Simulation summary

The reaction O-H* + ZnEt2 → O-ZnEt* + C2H6 (ZnEt2 = diethylzinc) at a full inhibitor layer of (dimethylamino)trimethylsilane (bound by SiMe3(NMe2) + H* → SiC3H9* + C2H7N; 2.5 per nm²) on amorphous HfO2 with 6.7 OH/nm² (supercell area 1.19 nm², p_gas = 10 Pa) was studied in transition-state theory on rev-vdW-DF2//r²SCAN+rVV10 (remark: not checked against measurements; one patch of a glass that a learned potential made; with estimated vibrations), where its activation energy for reaction out of the adsorbed state from the Arrhenius equation at 250 °C equals 0.60 eV, its log10 of the surface reaction rate constant relative to the adsorbed state, k in s⁻¹, T = 250 °C equals 5.2, its log10 of the rate constant of the reverse reaction in s⁻¹ at 250 °C equals -4.7 and its log10 of the fraction of impinging molecules that react at 250 °C equals -8.4.

Within transition-state theory on r²SCAN+rVV10, the reaction 2 C8H17S* → C16H34S* + S* at a full inhibitor layer of 1-octanethiol (bound by OctSH → C8H17S* + ½ H2; 5.6 per nm²) on pristine (100) surface of TiN (1.78 nm² surface unit cell) (remark: this method missed its lab check on layers' densities and losses; a higher saddle may lie on the way; other bonds change too; the product can fall back, so it assumes a further step that takes 1 s; the products may lie far above their lowest places; with estimated vibrations) is found to have a log10 of the net turnover frequency in s⁻¹ at 150 °C, neglecting competing reactions of -10.1, a log10 of the net turnover frequency in s⁻¹ at 250 °C, neglecting competing reactions of -7.9, a log10 of the net turnover frequency in s⁻¹ at 350 °C, neglecting competing reactions of -6.6 and a log10 of the net turnover frequency in s⁻¹ at 450 °C, neglecting competing reactions of -5.7.

The reaction O-H* + HfCl4 → O-HfCl3* + HCl at a full inhibitor layer of (dimethylamino)trimethylsilane (bound by SiMe3(NMe2) + H* → SiC3H9* + C2H7N; 2.5 per nm²) on alpha-cristobalite SiO2(101) with 4.9 surface hydroxyls per nm² present as single silanols (1.63 nm² surface unit cell) was studied in ωB97M-V//r²SCAN+rVV10 (remark: not checked against measurements), where its final-state energy with products adsorbed, relative to reactants at infinite separation equals 0.20 eV and its energy of the separated products relative to the separated reactants equals 0.40 eV.